Q: What does HSE06 ΔSCF on r2SCAN+rVV10 geometries give for a surface Al atom (bonded to F and 3 N; 1.7 Å below the adsorbate-free surface's top heavy atom; one of 3 alike) beside intact adsorbed SiMe3Cl on AlN(0001), with three F for every four top Al atoms (coverage 1.00 per nm²) (remark: its lab check passed, but had no case like this; the slab has an unscreened polarization field; the slab's own field lowers the top's lines by roughly 0.55 eV against the substrate's; at best metastable, as a reacted form is lower; a bond of the surface opens)?
A: The EB(Al 2p3/2) − EB(substrate Al 2p3/2) is -0.32 eV.

Task: estimate the r2SCAN ΔSCF on r2SCAN+rVV10 geometries result for a surface Al atom (bonded to 4 O; 2.4 Å below the adsorbate-free surface's top heavy atom) beside reacted ZrCl4 (split into Cl3Zr (on Al and O) and Cl (on Al)) on bare amorphous Al2O3 (coverage 0.90 per nm²) (remark: its lab check passed, but had no case like this; one small patch, and a learned potential made the glass; other products may be lower).
Answer: EB(Al 2p3/2) − EB(substrate Al 2p3/2) 0.42 eV, initial-state contribution to the Al 2p3/2 core-level shift relative to the substrate peak 0.38 eV and final-state component of the Al 2p3/2 CLS (referenced to the substrate line) 0.04 eV

Q: What does HSE06 ΔSCF on r2SCAN+rVV10 geometries give for an Al atom (bonded to 3 I, and to O of the surface) of intact adsorbed AlI3 on α-cristobalite SiO2(101) with 4.9 Q³ silanols/nm² (0.61 nm⁻² coverage) (remark: not checked against measurements)?
A: The EB(Al 2p3/2) − EB(Al 2p3/2 of Al bonded to 3 I in gas-phase AlI3) is -0.85 eV.

Task: estimate the HSE06 ΔSCF on r2SCAN+rVV10 geometries result for an Al atom (bonded to C and 2 Cl, and to O of the surface) of intact adsorbed AlMeCl2 on Si(100)-(2×1), with one OH and one H on each dimer, and every OH on the same side of the row (coverage 0.85 per nm²) (remark: not checked against measurements; the surface is metastable, as it has a lower form).
Answer: core-level Al 2p3/2 binding-energy shift (relative to Al bonded to C and 2 Cl in gaseous AlMeCl2) -2.71 eV